bare Cu(111) versus β-Si3N4(0001) with 6.0 Si-H and 6.0 NH per nm², initial uptake of HfCl4 with no inhibitor, precursor at 10 Pa by transition-state theory on rev-vdW-DF2//r²SCAN+rVV10 (no better than guessing on published processes) (remark: this method missed its lab check on sticking probabilities; first steps on ideal surfaces, not a film's selectivity; the limits are for a further step that takes 1 s or no time; this approach missed its lab check on selectivity; uptake on H-terminated Si3N4 may be too low) => lower limit of log10 of the uptake rate on Cu(111) over that on H-terminated Si3N4 (150 °C) 9.3, lower limit of log10 of the uptake rate on Cu(111) over that on H-terminated Si3N4 (250 °C) 5.5, lower limit of log10 of the uptake rate on Cu(111) over that on H-terminated Si3N4 (350 °C) 2.8, upper limit of log10 of the uptake rate on Cu(111) over that on H-terminated Si3N4 (150 °C) 24.8, upper limit of log10 of the uptake rate on Cu(111) over that on H-terminated Si3N4 (250 °C) 21.0, upper limit of log10 of the uptake rate on Cu(111) over that on H-terminated Si3N4 (350 °C) 18.4
non-crystalline InGaZnO4 formed by cooling at 3 kelvin per picosecond, O atom (bonded to 2 In and 1 Ga at 1.83 to 2.20 Å), non-defective cell, melt-quench realization 1 by r²SCAN with semicore states (remark: such values missed their lab check; a learned potential made the glass) => quadrupole coupling C_Q of ¹⁷O -5.06 MHz
cubic BP, antimony substitutional on phosphorus, with 1 × 10²⁰ cm⁻³ of charge-neutral defects by PBEsol (partly with r²SCAN force constants) + T-matrix and Boltzmann transport (remark: the same calculation in r2SCAN missed its lab check) => lattice thermal conductivity at 300 K (free paths limited by boundaries to 20 nm) 26.9 W/(m K), lattice thermal conductivity at 300 K (free paths limited by boundaries to 100 nm) 59.2 W/(m K), lattice thermal conductivity at 300 K (free paths limited by boundaries to 1000 nm) 93.9 W/(m K)
coincidence interface of Ir(111) with Al-terminated α-Al2O3(0001), periodic interface cell with 3:1 surface cells, 30° between the lattices, Al2O3 strain -1.1% × -1.1% by DFT-r2SCAN (remark: not checked against measurements; an idealized interface) => work of cleaving inside the Ir, leaving its interfacial layer attached 5.02 J/m²
short-circuited CoAl(001)/Al0.67Sc0.33N(0001)/CoAl(001) capacitor with a wurtzite film and Co-terminated electrodes, 8 cation planes thick, ordered alloy with zigzag chains of the rarer cation, CsCl-type CoAl strained to fit the film, abrupt single-domain model, planes counted from the interface that the polarization points away from by r²SCAN+rVV10 (remark: not checked against measurements) => density of states at the Fermi level in cation plane 7 0.0046 per eV per cation, density of states at the Fermi level in cation plane 8 0.020 per eV per cation
tetragonal BaTiO3, cobalt substitutional on titanium by DFT-r2SCAN (remark: the perfect host is probably unstable at 0 K) => unpaired electrons (charge +3) 4, unpaired electrons (charge +2) 3, unpaired electrons (charge -1) 4, unpaired electrons (charge -2) 3, unpaired electrons (charge -3) 2, local moment on the Co atom (charge +3, in its PAW sphere) 2.42 μB
the gas-phase dissociation Ru(OH)2⁺ → Ru(OH)⁺ + OH by ωB97M-V//ωB97X-D3(BJ) (remark: not checked against measurements; a ground state's spin is unsure) => dissociation energy at 0 K 2.88 eV
polar orthorhombic HfO2 (S.G. 29, Pca21), 3.12% O site vacancies, uncompensated, (111) film at -2% biaxial strain, Hf32O62 cell, uniform polarization reversal through the tetragonal structure by DFT-r2SCAN (remark: not checked against measurements) => switching barrier 64.2 meV per formula unit, energy of the reversed state relative to the start, with the dopants left in place -1.8 meV per formula unit, spontaneous polarization (half the charge switched along c) 57.4 μC/cm²
orthorhombic Hf0.5Zr0.5O2 capacitor with TiN(111) electrodes, Ti atom (bonded to 5 N at 2.07 to 2.14 Å; 2.2 Å from the defect's centre; 2.3 Å into the electrode from the electrode's outer plane that the polarization points away from) at an N vacancy (3.5 Å into the electrode from the electrode's outer plane that the polarization points towards) in a stack by PBEsol ΔSCF on r²SCAN geometries (remark: atoms' shifts narrowly missed their lab check; one small model of the interface; the stack's own moments are left out) => core-level Ti 2p3/2 binding energy (from the Fermi level, calibrated to one measured line) 455.33 eV, core-level Ti 2p binding-energy shift (relative to the mean line inside the electrode without the defect) -0.24 eV, initial-state part of the Ti 2p shift (relative to the mean line inside the electrode without the defect) -0.31 eV, final-state (screening) part of the Ti 2p shift (relative to the mean line inside the electrode without the defect) 0.07 eV
the gas-phase reaction MoCp2 + HOSiH2OSiH2OH → MoH(OSiH2OSiH2OH)Cp2, second reactant: a molecular model of a pair of neighbouring silanols; surface modeled: silica by transition-state theory with Eckart tunneling on ωB97M-V//ωB97X-D3(BJ) (remark: not checked against measurements; a proton relay through the neighboring OH wasn't searched, and can be far lower; needs a change of spin, so may be far slower) => log10 of the reaction probability per collision (100 °C, singlet path, high-pressure limit) -10.0, log10 of the reaction probability per collision (200 °C, singlet path, high-pressure limit) -9.6, log10 of the reaction probability per collision (300 °C, singlet path, high-pressure limit) -9.3, log10 of the reaction probability per collision (400 °C, singlet path, high-pressure limit) -9.1
bare Cu(111), ordered monolayer of the phosphonic acid C4H11O3P (R-PO(OH)2 → RPO3* + H2, R = butyl) by BEEF-vdW on rev-vdW-DF2 geometries (remark: not checked against measurements; a small difference, which magnifies errors; at one density or more, includes a rearrangement of the surface; at one density or more, without spin, though the layer may be magnetic) => reaction energy per added molecule (on going from 4.55 to 5.21 per nm², negative if favourable) 3.3 eV
α′-Ag3In by TASK (remark: not checked against measurements) => ballistic conductance per area (across the (001) plane) 0.796 ×10¹⁵ S/m², ballistic conductance per area (across the (110) plane) 0.849 ×10¹⁵ S/m², ballistic conductance per area (across the (111) plane) 0.838 ×10¹⁵ S/m², ballistic conductance per area (mean over all planes) 0.827 ×10¹⁵ S/m²
gas-phase DEA channel RuF2(CO) + e⁻ → RuF2⁻ + CO by PBE0-D3(BJ)//ωB97X-D3(BJ) (remark: not checked against measurements) => thermochemical threshold energy at 0 K -0.61 eV
amorphous In-Ga-Zn oxide (In:Ga:Zn = 1:1:4), O atom (bonded to 4 Zn at 1.96 to 2.05 Å), defect-free, quenched sample 3 by LAK on r²SCAN geometries (remark: such values missed their lab check; a learned potential made the glass) => quadrupole coupling C_Q of ¹⁷O 3.94 MHz
lone indium adatom on suspended monolayer 1H-MoTe2 with one oxygen dopant replacing an Te atom of the upper face by HSE06+rVV10 on r²SCAN+rVV10 geometries (remark: the same calculation in r2SCAN+rVV10 missed its lab check) => binding energy (at its deepest site, against the free atom, positive if bound) 2.37 eV, energy relative to the free atom (at the transition state for passing through) 0.98 eV, energy relative to an adatom on the pristine sheet (at its deepest site) -0.92 eV, energy relative to an adatom on the pristine sheet (at the transition state for passing through) 2.43 eV
SiO2/Si0.75Ge0.25(001) strained to Si, model's only Si atom bonded to three O and one H in the amorphous SiO2 in a stack by PBEsol on HSE06 geometries (remark: atoms' shifts narrowly missed their lab check; one small model of the interface; the alloy is an ordered stand-in; the frozen core made Si's shifts 12% too large in test molecules; includes this model's interface dipole) => initial-state Si 2p binding-energy shift (relative to the mean line inside the Si0.75Ge0.25) 1.08 eV
CH3C(CH2)OH/Ni(111) adsorption system by detailed balance with unit sticking on r²SCAN+rVV10//rev-vdW-DF2 (remark: the same calculation in rev-vdW-DF2 missed its lab check on binding energies) => log10 of the desorption rate constant in s⁻¹ (200 °C) 3.9, log10 of the desorption rate constant in s⁻¹ (300 °C) 6.2, log10 of the desorption rate constant in s⁻¹ (400 °C) 7.8
splitting of SiHCH3* into CH3* and SiH* on the TaSi2(10-12) surface with silicon as the outermost layer by harmonic transition-state theory on rev-vdW-DF2 (remark: this method missed its lab check on barriers; the surface itself rearranges) => log10 of the forward rate constant in s⁻¹ (200 °C) -1.1, log10 of the forward rate constant in s⁻¹ (300 °C) 1.3, log10 of the forward rate constant in s⁻¹ (400 °C) 2.9
isolated neutral Ne–Os atom pair, lowest unrestricted SCF solution located by scalar-relativistic r²SCAN => net number of unpaired spins (1.2 Å apart) 2, net number of unpaired spins (1.3 Å apart) 2, net number of unpaired spins (1.4 Å apart) 2, net number of unpaired spins (1.5 Å apart) 2, net number of unpaired spins (1.6 Å apart) 2, net number of unpaired spins (1.8 Å apart) 4
Sc2Ru12P7 (space group #174), r2SCAN-relaxed structure by r²SCAN + SOC => mean Fermi velocity 2.23 ×10⁵ m/s
adsorbate-free Ru(0001), C atom (bonded to 2 H and 2 C; one of 2 alike) of intact adsorbed Ru(EtCp)2, adsorbate coverage of 0.99 per nm² by PBEsol ΔSCF on r²SCAN+rVV10 geometries (remark: its lab check passed, but had no case like this; at best metastable, as a reacted form is lower) => core-level C 1s binding energy (from the Fermi level, calibrated to one measured line) 284.99 eV
S_O at the 180° domain wall parallel to (21-30) in hexagonal wurtzite ZnO, IDB*-type boundary kinked every 2½ cells, advancing by displacement of its kinks, defect in the 0 charge state, 89 Å² of wall per defect by LDA on r²SCAN+rVV10 geometries (remark: not checked against measurements) => barrier for the wall to step through the defect (easier direction) 0.412 eV, barrier for the wall to step through the defect (harder direction) 0.417 eV, highest overall climb for the wall to pass the defect (easier direction) 0.558 eV, highest overall climb for the wall to pass the defect (harder direction) 0.573 eV, barrier for the same area of wall without the defect 0.524 eV
diamond-cubic Ge (space group #227), substitutional cobalt, spin-polarized, total moment 0 μB at charge state +1 and 1 μB at charge state 0 by DFT-HSE06 (remark: may be a broken-symmetry spin state; one charge would lose its carrier to a band; this level is far from its measurements; such barriers missed their lab check, and real ones can be far lower) => classical capture barrier from the configuration-coordinate curves (hole capture at charge 0) 0.53 eV, Marcus capture barrier (hole capture at charge 0) 0.59 eV
adsorbate-free Mo(110), C atom (bonded to 2 N, and to 3 Mo of the surface) of intact adsorbed 1,3-dimethylimidazol-2-ylidene, adsorbate coverage of 0.89 per nm² by r²SCAN+rVV10 => bond length C-N 1.46 Å, shortest bond length C-Mo (to the surface) 2.12 Å, longest bond length C-Mo (to the surface) 2.44 Å, height above the adsorbate-free surface's top heavy atom 1.6 Å
α-cristobalite SiO2(101) with 4.9 single silanols per nm², reaction O-SiMe2(NMe2)* + O3 → O-SiMe2(NMeCH2-OOOH)* (oxidant's insertion; following O-H* + SiMe2(NMe2)2 → O-SiMe2(NMe2)* + HNMe2; the grafted Si is bonded to one O of the surface), 1.63 nm² cell by HSE06-D3(BJ)//r²SCAN+rVV10 (remark: not checked against measurements; the surface has already gained unpaired spins) => adsorption energy before reaction (negative if bound) -0.05 eV
gas-phase reaction SiMe3(OiPr) → SiMe2(OiPr) + Me by PBE0-D3(BJ) => Si-C distance to the leaving ligand in the reactant 1.871 Å, total Wiberg-Mayer bond order to the leaving ligand 0.85, relaxed force constant of the bond that breaks 284 N/m, Bader charge on the leaving ligand in the reactant -0.72 e, electronic dissociation energy to unrelaxed fragments 427 kJ/mol
diamond cubic Si (space group Fd-3m), In on Si's site next to interstitial Li, charge 0, atom: Li with 9 Si at 2.49 to 2.77 Å and 1 In at 2.50 Å, part of the defect by HSE06 ΔSCF on r²SCAN geometries (remark: such values missed their lab check, which had only other elements; one k-point can split like atoms by about 0.3 eV) => core-level Li 1s binding-energy shift (relative to interstitial Li at charge +1) -0.49 eV
an isolated pair of neutral Ne and Se atoms, lowest electronic state found, head-on collision, by centre-of-mass energy by scalar-relativistic LDA (remark: not checked against measurements) => distance of closest approach (at 1 eV) 2.042 Å, distance of closest approach (at 3 eV) 1.646 Å, distance of closest approach (at 10 eV) 1.344 Å, distance of closest approach (at 30 eV) 1.104 Å, distance of closest approach (at 100 eV) 0.865 Å, distance of closest approach (at 300 eV) 0.657 Å
freestanding (111)-oriented ZrO2 thin film 5 cation layers thick, cut from the ferroelectric orthorhombic Pca2_1 phase, polar axis: c, adsorbed H2O: 5 per face, cell area: 46 Å² by r²SCAN+rVV10 (remark: not checked against measurements; some molecules are loosely bound and turn easily; sensitive to the arrangement of H; the k-mesh can miss a band edge) => ionisation energy (polarization's positive face) 4.85 eV, ionisation energy (polarization's negative face) 6.92 eV, electron affinity (polarization's positive face) 1.45 eV, electron affinity (polarization's negative face) 3.52 eV, theoretical band gap (counting any surface states) 3.4 eV
rutile MgF2 (space group P42/mnm), W on Mg's site by r²SCAN with HSE06 band edges (remark: spin-orbit coupling matters here, and is left out; less sure for a partly filled d or f shell; the host's gap may be too narrow) => transition level above valence band (+1/0) 7.63 eV, transition level below conduction band (+1/0) 1.84 eV
N on O's site in amorphous In-Ga-Zn oxide (In:Ga:Zn = 4:2:3), at an O site originally bonded to Ga at 1.85 Å, In at 2.09 Å, In at 2.14 Å by HISS (remark: a learned potential made the glass; not checked against measurements, and a related check on crystals missed; one site in one model; includes a lasting rearrangement of the glass) => reaction energy of filling the O vacancy (negative if favourable) (from ½N2, charge 0 when empty and -1 when filled, Fermi level at the conduction band minimum) 0.23 eV, reaction energy of filling the O vacancy (negative if favourable) (from ½N2, charge +2 when empty and -1 when filled, Fermi level at the conduction band minimum) -0.43 eV
hydrogen interstitial defect in a-In-Ga-O, In/Ga = 1/5, per-site values, averaged by DFT-HSE06 (remark: a learned potential made the glass; not checked against measurements; in r2SCAN it would probably ionise first at some sites) => lowest single-hop barrier (charge -1, H moves among the metals) 0.81 eV